When the (100) surface of In2Te (C2/m) (12.9 Å film) is calculated with PBEsol, the density of states within about 0.2 eV of the Fermi level is 0.345 states/eV per atom. When a (110) film of ZrTiCoPd (about 8 Å thick (on the ordered crystal's own axes), with Ni for the outermost Co) is calculated with PBEsol, the density of states within about 0.2 eV of the Fermi level is 0.980 states/eV per atom. When the lanthanum indium nitride La₆In₂N (Fm-3m, no. 225) is calculated with r2SCAN, the density of states within about 0.2 eV of the Fermi level is 0.752 states/eV per atom. When the (001) face of lanthanum zinc oxide La₄Zn₂O (I4/mmm, no. 139) (14.6 Å film) is calculated with r2SCAN, the density of states within about 0.2 eV of the Fermi level is 0.816 states/eV per atom. When the (001) face of hafnium titanium carbide Hf₂TiC₂ (C2/m, no. 12) (5.9 Å film) is calculated with r2SCAN+rVV10, the density of states within about 0.2 eV of the Fermi level is 0.458 states/eV per atom. We ran PBEsol on the (10-10) face of scandium cobalt indium germanide Sc₃CoIn₃Ge₂ (P-62m, no. 189) (12.1 Å film) and found that its density of states within about 0.2 eV of the Fermi level is 0.562 states/eV per atom. We ran LDA on a (100) film of MnAl (about 8 Å thick (on the ordered crystal's own axes), with In for the outermost Al) and found that its density of states within about 0.2 eV of the Fermi level is 0.751 states/eV per atom, its spin polarisation near the Fermi level is -9.80 % and its largest spin moment on one atom is 2.283 μB. We ran PBEsol on the (100) face of intermetallic Ba₃Sr₂Ca (Cmmm, no. 65) (16.6 Å film) (remark: doubtful) and found that its density of states within about 0.2 eV of the Fermi level is 1.311 states/eV per atom.